At the HSE06+D3(BJ) level, C₁₂H₄Br₄O₂ [No. 14] (at 2 GPa) shows a computed smallest direct gap of 1.630 eV.
At the M06-SX level, Mg2PbSnSe4 [P2/m] (on the lattice of Mg2PbSnS4) shows a computed smallest direct gap of 0.806 eV.
At the B1WC level, C₈H₇ClO₂Ru [No. 2] ((001) biaxial strain, ε = +3%) shows a computed smallest direct gap of 3.995 eV.
According to hybrid DFT (HSE06), a two-dimensional crystal of thorium nitride iodide (ThNI) has a computed smallest direct gap of 3.860 eV.
At the HSE12 level, C2H6Zn [P21/c] shows a computed smallest direct gap of 6.111 eV.
At the vdW-DF level, LaInSe2 [R3m] shows a computed smallest direct gap of 2.002 eV.
According to GW (G0W0@PBE), Ag₆AsPO₈ [No. 146] ((101̄0) biaxial strain, ε = -3%) (remark: doubtful: the cells may differ in a second way, such as a distortion that only some of them made, so their differences needn't come from the stated change) has a computed smallest direct gap of 1.300 eV.
According to hybrid DFT (HSE06), ordered Y₃Sc₀.₅In₀.₅N₄ [No. 10] has a computed smallest direct gap of 1.474 eV.
At the DFT (r2SCAN) level, delafossite copper(I) aluminate [No. 166] ([11̄00] axis strained by +3%, remaining dimensions unchanged) shows a computed smallest direct gap of 2.874 eV.
According to DFT-PBEsol, C16H4F6P2Te2 [P-1] has a computed smallest direct gap of 1.148 eV.
According to MS2, Cs₂InBiI₆ [No. 146] (in the Rb₂InBiI₆ lattice) has a computed smallest direct gap of 0.737 eV.
According to hybrid DFT (HSE06), ordered RuAs₁.₅P₀.₅ [No. 6] (+2.4% (001) biaxial strain, out-of-plane dimension fixed) has a computed smallest direct gap of 1.415 eV, an energy relative to the unstrained cell of 24.30 meV/atom and a mean in-plane stress, positive in tension of 9.839 GPa.